Relaxed structures from a DFT study of Cl at the Σ9 (114)[1-10] symmetric tilt grain boundary in fcc Rh

They can include metastable forms and reference structures, such as a clean host or a free molecule. Learned potentials proposed many of the starting structures, and made any amorphous part.

A bicrystal and its third vector (ClRh215), relaxed in r2SCAN:
216
Lattice="10.7498 0 -0.0033 5.3749 11.4019 0.0031 -0.0075 0.0103 24.553" pbc="T T T"
Rh 3.36 2.848 0.065
Rh 6.048 2.847 0.063
Rh 8.733 2.847 0.064
Rh 11.42 2.847 0.062
Rh 14.109 10.678 0.647
Rh 6.046 10.678 0.651
Rh 8.734 10.678 0.652
Rh 11.422 10.678 0.653
Rh 3.36 6.331 1.085
Rh 6.047 6.329 1.087
Rh 8.734 6.328 1.088
Rh 11.421 6.333 1.083
Rh 2.016 1.373 1.719
Rh 4.705 1.372 1.717
Rh 7.392 1.373 1.718
Rh 10.076 1.371 1.719
Rh 2.016 4.127 2.219
Rh 4.703 4.129 2.227
Rh 7.393 4.121 2.234
Rh 10.081 4.13 2.223
Rh 6.045 8.626 2.242
Rh 8.734 8.626 2.244
Rh 11.422 8.627 2.244
Rh 14.107 8.626 2.243
Rh 6.044 11.062 3.189
Rh 8.739 11.063 3.188
Rh 11.426 11.065 3.196
Rh 14.1 11.058 3.186
Rh 4.705 6.626 3.382
Rh 7.392 6.625 3.378
Rh 10.077 6.627 3.384
Rh 12.766 6.624 3.376
Rh 3.365 2.27 3.831
Rh 6.053 2.267 3.835
Rh 8.738 2.263 3.84
Rh 11.425 2.27 3.829
Rh 4.701 9.168 4.448
Rh 7.387 9.169 4.443
Rh 10.076 9.168 4.453
Rh 12.766 9.169 4.453
Rh 6.052 4.727 4.649
Rh 11.424 4.729 4.648
Rh 3.363 4.73 4.651
Rh 8.736 4.729 4.657
Rh 2.022 0.367 5.304
Rh 4.716 0.368 5.316
Rh 7.393 0.369 5.331
Rh 10.078 0.374 5.322
Rh 6.045 7.225 5.637
Rh 8.729 7.235 5.633
Rh 11.417 7.234 5.634
Rh 14.107 7.234 5.633
Rh 7.392 2.846 6.125
Rh 2.036 2.851 6.116
Rh 4.722 2.851 6.106
Rh 10.063 2.854 6.104
Rh 6.044 9.858 6.632
Rh 8.731 9.869 6.64
Rh 11.419 9.875 6.647
Rh 14.111 9.877 6.646
Rh 4.708 5.331 6.921
Rh 7.393 5.326 6.93
Rh 10.079 5.324 6.928
Rh 12.77 5.344 6.91
Rh 0.667 0.93 7.512
Rh 3.398 0.963 7.539
Rh 6.047 0.964 7.609
Rh 8.728 0.967 7.606
Rh 4.701 7.933 7.833
Rh 7.386 7.922 7.827
Rh 10.072 7.939 7.83
Rh 12.764 7.941 7.825
Rh 11.413 3.519 8.334
Rh 6.045 3.418 8.407
Rh 8.724 3.425 8.401
Rh 3.405 3.466 8.351
Rh 7.392 10.428 8.911
Rh 10.056 10.506 8.924
Rh 12.764 10.484 8.91
Rh 15.452 10.473 8.921
Rh 3.354 6.036 9.067
Rh 6.043 6.013 9.066
Rh 8.734 6.022 9.068
Rh 11.417 6.051 9.07
Cl 1.488 1.699 9.644
Rh 7.362 1.581 10.042
Rh 6.04 8.439 10.043
Rh 8.73 8.462 10.044
Rh 11.411 8.481 10.039
Rh 14.1 8.467 10.041
Rh 4.677 1.565 10.119
Rh 9.96 1.521 10.259
Rh 4.678 4.282 10.518
Rh 7.387 4.298 10.526
Rh 10.08 4.31 10.542
Rh 12.763 4.341 10.564
Rh 14.083 10.732 11.238
Rh 11.403 10.768 11.211
Rh 6.031 10.647 11.302
Rh 8.728 10.709 11.255
Rh 3.35 6.397 11.606
Rh 6.034 6.382 11.598
Rh 8.717 6.396 11.602
Rh 11.406 6.412 11.607
Rh 6.029 2.904 12.246
Rh 3.35 2.922 12.276
Rh 8.716 2.912 12.266
Rh 11.403 2.944 12.301
Rh 4.68 8.51 12.378
Rh 7.373 8.513 12.375
Rh 10.073 8.525 12.368
Rh 12.753 8.544 12.358
Rh 2.003 0.75 12.925
Rh 4.675 0.758 12.924
Rh 7.371 0.756 12.929
Rh 10.079 0.752 12.946
Rh 4.693 5.127 13.404
Rh 7.374 5.11 13.393
Rh 10.058 5.132 13.406
Rh 12.752 5.118 13.395
Rh 6.033 10.04 14.015
Rh 8.72 10.044 14.003
Rh 11.406 10.053 13.996
Rh 14.094 10.052 14.002
Rh 4.693 2.807 14.548
Rh 7.371 2.806 14.543
Rh 8.717 7.301 14.539
Rh 11.404 7.308 14.537
Rh 14.095 7.307 14.536
Rh 2.005 2.806 14.551
Rh 10.057 2.807 14.56
Rh 6.031 7.301 14.553
Rh 2.001 0.36 15.486
Rh 4.688 0.365 15.477
Rh 7.375 0.365 15.478
Rh 10.062 0.366 15.488
Rh 3.343 4.807 15.687
Rh 6.032 4.805 15.688
Rh 8.718 4.807 15.688
Rh 11.409 4.807 15.683
Rh 4.685 9.165 16.143
Rh 7.375 9.163 16.136
Rh 10.064 9.164 16.138
Rh 12.749 9.163 16.129
Rh 3.344 2.257 16.744
Rh 6.029 2.257 16.743
Rh 8.718 2.257 16.744
Rh 11.407 2.256 16.744
Rh 4.688 6.702 16.963
Rh 7.376 6.702 16.963
Rh 10.062 6.702 16.963
Rh 12.749 6.703 16.955
Rh 6.032 11.05 17.62
Rh 11.407 11.05 17.615
Rh 14.091 11.049 17.618
Rh 8.721 11.05 17.617
Rh 2.001 4.198 17.935
Rh 4.688 4.198 17.935
Rh 7.375 4.196 17.937
Rh 10.063 4.199 17.934
Rh 6.031 8.579 18.426
Rh 8.72 8.579 18.424
Rh 11.407 8.577 18.421
Rh 14.092 8.578 18.422
Rh 2.002 1.548 18.928
Rh 4.689 1.547 18.928
Rh 7.373 1.549 18.927
Rh 10.061 1.547 18.928
Rh 3.344 6.105 19.231
Rh 6.032 6.105 19.231
Rh 8.719 6.105 19.231
Rh 11.406 6.104 19.228
Rh 7.376 10.453 19.893
Rh 10.062 10.453 19.893
Rh 12.75 10.454 19.891
Rh 15.438 10.453 19.892
Rh 3.344 3.487 20.114
Rh 6.031 3.486 20.116
Rh 8.719 3.486 20.115
Rh 11.406 3.486 20.111
Rh 4.687 7.994 20.706
Rh 7.375 7.995 20.708
Rh 10.063 7.994 20.707
Rh 12.75 7.994 20.704
Rh 0.657 0.943 21.18
Rh 3.344 0.943 21.18
Rh 6.031 0.941 21.182
Rh 8.719 0.943 21.179
Rh 4.687 5.385 21.361
Rh 7.375 5.385 21.362
Rh 10.063 5.385 21.362
Rh 12.75 5.385 21.358
Rh 2 2.947 22.317
Rh 4.687 2.947 22.316
Rh 7.376 2.947 22.316
Rh 10.063 2.947 22.316
Rh 6.031 9.85 22.327
Rh 8.721 9.849 22.329
Rh 11.408 9.847 22.323
Rh 14.093 9.847 22.328
Rh 3.344 7.102 22.826
Rh 6.031 7.103 22.825
Rh 8.719 7.102 22.826
Rh 11.406 7.102 22.822
Rh 2 0.652 23.473
Rh 4.689 0.652 23.473
Rh 7.374 0.652 23.472
Rh 10.062 0.652 23.472
Rh 4.688 5.005 23.898
Rh 7.375 5.006 23.898
Rh 10.062 5.005 23.899
Rh 12.749 5.005 23.896
Rh 4.687 8.56 24.494
Rh 7.375 8.562 24.495
Rh 10.063 8.561 24.495
Rh 12.748 8.562 24.49

A bicrystal and its third vector (ClRh53), relaxed in r2SCAN:
54
Lattice="2.6874 0 0 0 11.4019 0.0054 0 0.0117 24.587" pbc="T T T"
Rh 0.689 2.843 0.048
Rh 0.689 10.689 0.64
Rh 0.689 6.333 1.067
Rh 2.033 1.386 1.719
Rh 2.033 4.129 2.215
Rh 0.689 8.629 2.216
Rh 0.689 11.068 3.177
Rh 2.033 6.621 3.361
Rh 0.689 2.273 3.846
Rh 2.033 9.163 4.417
Rh 0.689 4.731 4.656
Rh 2.033 0.373 5.299
Rh 0.689 7.229 5.614
Rh 2.033 2.854 6.132
Rh 0.689 9.86 6.597
Rh 2.033 5.343 6.928
Rh 0.689 0.943 7.548
Rh 2.033 7.925 7.806
Rh 0.689 3.49 8.412
Rh 2.033 10.409 8.841
Rh 0.689 6.053 9.082
Rh 0.69 8.477 10.032
Cl 0.689 1.647 10.05
Rh 2.033 4.432 10.613
Rh 0.689 10.756 11.209
Rh 0.689 6.469 11.66
Rh 0.689 2.887 12.256
Rh 2.033 8.592 12.349
Rh 2.033 0.705 12.983
Rh 2.033 5.106 13.4
Rh 0.689 10.03 14.051
Rh 2.033 2.799 14.549
Rh 0.689 7.301 14.527
Rh 2.033 0.348 15.52
Rh 0.689 4.802 15.693
Rh 2.033 9.149 16.168
Rh 0.689 2.254 16.747
Rh 2.033 6.692 16.976
Rh 0.689 11.045 17.647
Rh 2.033 4.192 17.944
Rh 0.689 8.572 18.451
Rh 2.033 1.547 18.942
Rh 0.689 6.097 19.244
Rh 2.033 10.448 19.918
Rh 0.689 3.486 20.129
Rh 2.033 7.987 20.727
Rh 0.689 0.942 21.196
Rh 2.033 5.384 21.377
Rh 2.033 2.947 22.331
Rh 0.689 9.846 22.345
Rh 0.689 7.099 22.847
Rh 2.033 0.652 23.487
Rh 2.033 5.003 23.917
Rh 2.033 8.574 24.502
